Calculated properties

Formula & Symmetry & Case & Theory & Remark & Result \\
\hline
a 5-atom W cluster on Ir(111) & - & lowest form found, unreacted with the surface & GGA-PBEsol & the same calculation in r2SCAN+rVV10 missed its lab check & Eb/n relative to isolated adatoms (positive = attractive) 0.40 eV; detachment energy of one atom to an isolated adatom 0.80 eV; formation energy per metal atom (reference: bulk metal) 1.32 eV; Eb = (E_slab + n E_atom − E_cluster/slab)/n 7.82 eV; E_3 + E_2 − EN (adsorbed clusters, N the total number of atoms) 1.38 eV \\
a-InGaZnO (In:Ga:Zn = 1:2:1) & - & O atom (neighbours Ga at 1.85 Å (which has 4 O), Ga at 1.96 Å (4 O), In at 2.11 Å (6 O); 3.69 Å from the defect) at interstitial H (charge -1; as H on metal; nearest metals Zn at 1.6 Å, Ga at 1.8 Å, In at 3.1 Å, Ga at 3.2 Å and Ga at 3.2 Å) & r2SCAN ΔSCF & not checked against measurements; a learned potential made the glass; usually not the lowest form at this charge; without the cell's charged background, about 0.2 eV higher per unit of positive charge & core-electron binding energy shift ΔCEBE of O 1s from the O mean in the defect-free film -0.72 eV \\
third intermediate in the aqueous cleavage of the Ge-N bond of Ge(OH)3-NHGe(OH)3 (a cluster model of the oxidised surface of a nitride of Ge) by F⁻ & - & 3 further explicit waters, etchant at 1 mol/L, associative path; at this point: adduct & B3LYP-D4/C-PCM & - & Ge–N distance to the leaving group 2.145 Å; interatomic distance between Ge and F in the new bond 1.877 Å; angle between the newly formed bond and the leaving-group bond 169 degrees \\
interstitial C at the asymmetric 61.9° grain boundary (1 -5 5)/(-7 -1 1) (Σ17) in fluorite CoSi2 & - & site ranked 76 of 107 from the most stable by a learned potential, 0.99 solute atoms per nm² & r2SCAN + Landauer transport & this method missed its lab check on pure metals' clean boundaries; may depend on the cell's size; may not be converged & additional specific resistance due to the solute 0.1 fΩ m²; Sharvin-corrected specific resistance 3.07 fΩ m²; average electron reflection coefficient, incident from the (1 -5 5) grain 71.1 %; average electron reflection coefficient, incident from the (-7 -1 1) grain 70.8 %; G/A (Landauer) 0.2314 ×10¹⁵ S/m² \\
p(2×2) asymmetric-dimer reconstruction of clean Si(100) & - & Br atom (bonded to Si of the surface; one of 2 alike) of reacted Br2 (split into 2 × Br (on Si)), surface coverage 0.85 nm⁻² & r2SCAN ΔSCF on r2SCAN+rVV10 geometries & its lab check passed, but had no case like this; other products may be lower & Br 3d5/2 XPS binding energy referred to the vacuum level of the surface before adsorption and calibrated to a single measured peak 74.14 eV \\
AsH⁻ + I dissociation channel of electron attachment to an isolated AsHI molecule & - & - & PBE0-D3(BJ)//ωB97X-D3(BJ) & not checked against measurements & thermochemical threshold Eth(0 K) 1.14 eV \\
cubic ordered InAs0.25P0.75 & #215 & point defect Ru_i, ordered alloy & DD-RSH-CAM & a lower state may be missing; this method missed its lab check & lowest thermodynamically stable charge state 0.00 e \\
lanthanum- and scandium-doped Pca2_1 HfO2 with the two dopants on 6.25% and 6.25% of the cation sites respectively and 3.12% of the O sites vacant for charge compensation & - & relaxed lattice parameters and positions (zero stress), one Hf28La2Sc2O62 SQS, no configurational averaging & r²SCAN & not checked against measurements & one third of the trace of the optical dielectric tensor 4.67 \\
tetragonal zirconium silicate & #141 & point defect F_O, charge +1, atom: Si with 3 O at 1.59 Å and 1 F at 1.68 Å, 1.7 Å from the defect & PBEsol ΔSCF on r2SCAN geometries & such values missed their lab check; the frozen core may make Si's shifts 10 to 20% too large & EB(Si 2p) − EB(Si 2p, perfect crystal) 1.18 eV \\
the reaction CH3CH(CH3)NCCH3* → CH3CH(CH3)NCCH2* + H* on Ni/Si-terminated NiSi(111) & - & - & harmonic transition-state theory on RPBE//rev-vdW-DF2 & - & log10 of the forward rate constant in s⁻¹ at 200 °C 0.3; log10 of the forward rate constant in s⁻¹ at 300 °C 2.4; log10 of the forward rate constant in s⁻¹ at 400 °C 4.0; log10 of the site-normalized backward rate constant in s⁻¹ at unit coverages, 300 °C 3.9 \\
SiF4 adsorbed on bare InP(110) & - & coverage 0.68 per nm², intact & RPBE-D3//r2SCAN+rVV10 & the same calculation in r2SCAN+rVV10 missed its lab check & adsorption energy (negative if bound) -0.28 eV \\
monoclinic ZrO2(-111), hydroxylated (4.5 bridging OH per nm²) & - & tricarbonyl(trimethylenemethane)ruthenium adsorbed on a full inhibitor layer of butanal (bound by butanal + H* → C4H9O*; 3.0 per nm²), less one molecule per cell,, simulation cell cross-section 1.33 nm² & HSE06-D3(BJ)//r2SCAN+rVV10 & not checked against measurements & adsorption energy for molecular (undissociated) adsorption, negative if favorable -1.04 eV \\
Ga substituting for Sn in free-standing monolayer 1T-SnS2 & - & - & r2SCAN+rVV10 + SOC & one charge is never the lowest in HSE06 (negative U); such values missed their lab check & transition level ε(+/0) measured from the VBM 0.85 eV; transition level ε(+/0) measured down from the CBM 1.10 eV; ε(+1/0) vs. vacuum -6.26 eV; transition level ε(0/-) measured from the VBM 0.50 eV; transition level ε(0/-) measured down from the CBM 1.46 eV; ε(0/-1) vs. vacuum -6.61 eV \\
Cl on the Al site at the coincidence interface between NiAl(110) and O-terminated α-quartz SiO2(0001) & - & solute coverage 1 atom per 1.74 nm², 15:8 coincidence cell, 30° rotation, SiO2 strained 2.9% and 0.8% & RPBE & not checked against measurements; an idealized interface, with no sites tried inside the SiO2; the partner has distorted; a lower, rearranged form isn't counted; the solute relaxes over 1 Å off that site & min E_seg vs. substitutional solute in bulk NiAl (E_seg < 0: segregation favored) -3.64 eV \\
gas-phase ion-pair formation e⁻ + NiCl2(py) → NiCl2⁻ + pyridine⁺ + e⁻ & - & py: pyridine & ωB97M-V//ωB97X-D3(BJ) & not checked against measurements & thermochemical threshold Eth(0 K) 7.55 eV \\
polar orthorhombic (Pca21) HfO2 with Gd on 3.12% of the cation sites and F on 1.56% of the anion sites & - & stress-free, one quasi-random Hf31GdO63F cell, uniform polarization reversal with the polar and spacer layers swapping roles & r²SCAN & not checked against measurements & total energy change on polarization reversal with the dopant configuration frozen 15.2 meV per formula unit; half the switched polarization along c 50.6 μC/cm² \\
sapphire (alumina) & - & (C_O + C_Al) complex, charge -1, atom: O with 1 C at 1.46 Å and 3 Al at 1.98 to 2.09 Å, 1.5 Å from the defect & r2SCAN ΔSCF & such values missed their lab check & EB(O 1s) − EB(O 1s, perfect crystal) 0.77 eV; initial-state O 1s binding-energy shift with respect to the pristine crystal 1.22 eV; screening contribution to the O 1s binding-energy shift with respect to the pristine crystal -0.45 eV \\
Al(CH3)2Cl* → Al(CH3)2* + Cl* on Mo(111) & - & - & harmonic transition-state theory on optB88-vdW//rev-vdW-DF2 & the same calculation in rev-vdW-DF2 missed its lab check on barriers & log10 of the forward rate constant in s⁻¹ at 200 °C 9.3; log10 of the forward rate constant in s⁻¹ at 300 °C 9.8; log10 of the forward rate constant in s⁻¹ at 400 °C 10.2; log10 of the site-normalized backward rate constant in s⁻¹ at unit coverages, 300 °C 8.8; base-10 logarithm of the reactive sticking coefficient at 300 °C 0.0 \\
aqueous cleavage of the Si-N bond of Si(OPO(OH)2)(OH)2-NHSiH3 (a cluster model of nitride in phosphoric acid) by water & - & associative mechanism, in pure water, 3 extra water molecules treated explicitly & ωB97M-V/C-PCM//B3LYP-D4 & this method missed its lab check & ΔG of the reactant complex vs. separated reactants (25 °C) -20.2 kJ/mol; free energy of the Si–O bond-forming transition state TS1 relative to the isolated reactants at 25 °C 14.5 kJ/mol; Gibbs free energy of the first intermediate (adduct) relative to the separated reactants at 25 °C 14.3 kJ/mol; relative Gibbs energy of the adduct INT2 (25 °C, separated reactants as zero) -24.3 kJ/mol; Gibbs free energy change from the isolated reactants to transition state 3 (silicon–nitrogen bond scission) at 25 °C -9.6 kJ/mol; G(product complex) − G(separated reactants) at 25 °C -59.2 kJ/mol \\
clean Co(0001) surface & - & Cl atom (in Cl2MoO; bonded to Mo) of the adsorbed product of the step MoO2Cl2 → MoOCl2* + O*, surface coverage 1.19 nm⁻² & r2SCAN ΔSCF on r2SCAN+rVV10 geometries & not checked against measurements; the product may have lower forms & Cl 2p3/2 binding energy plus the adsorbate-free surface's work function minus the 2p3/2 binding energy of Cl bonded to Mo in gaseous MoO2Cl2 -3.35 eV; Cl 2p3/2 XPS shift due to initial-state effects, relative to Mo-bound Cl in MoO2Cl2 vapor, after adding the work function of the surface without adsorbate -0.74 eV; final-state effect on the Cl 2p3/2 core-electron binding energy shift from Cl bonded to Mo in gaseous MoO2Cl2, with energy scales aligned by adding the adsorbate-free surface's work function -2.61 eV \\
interstitial O2 in a-InGaZnO with In:Ga:Zn = 2:1:1 & - & void-adjacent sites (mean), Fermi energy at the CB minimum, w.r.t. O2 gas & DD-PBE0 & a learned potential made the glass; not checked against measurements, and a related check on crystals missed; without dispersion & charged-state formation energy (q = 0) 1.11 eV; charged-state formation energy (q = -1) 0.16 eV; charged-state formation energy (q = -2) -0.66 eV \\
wurtzite AlN with Zn on 12.5% of the cation sites and Mo on 4.17% of the cation sites & - & stress-free, one quasi-random Al40Zn6Mo2N48 cell & r2SCAN+rVV10 & not checked against measurements & unit-cell parameter a 3.141 Å; lattice parameter c 5.011 Å \\
2×1-reconstructed Si(001) with unrebonded SB steps, otherwise H-terminated & - & reaction Cl* + H* → HCl(g) (recombinative desorption) at two neighbouring atoms of a step's edge (Ge-Cl and Ge-H), periodic surface cell, 4.73 nm² & rev-vdW-DF2//r2SCAN+rVV10 & r2SCAN+rVV10 missed its lab check on barriers; a spin crossing wasn't calculated; a state with two lone dangling bonds may have a lower, spin-polarized form; its electronic state is in doubt; the saddle may be that of another motion & overall reaction barrier, maximum energy rise from any state to a subsequent state, including product desorption 2.31 eV \\
the aqueous conversion of [Ga(HO2)3(H2O)2] (trigonal bipyramidal, singlet, ligand bound by 3 O, protonated at O ×3) to [Ga(HO2)3(H2O)3] (octahedral, singlet, ligand bound by 3 O, protonated at O ×3) & - & balanced by liquid water; ligand, in any protonation state: peroxide & ωB97M-V/SMD//B3LYP-D4 with no outer waters & not checked against measurements & ΔG° at 25 °C 12.8 kJ/mol \\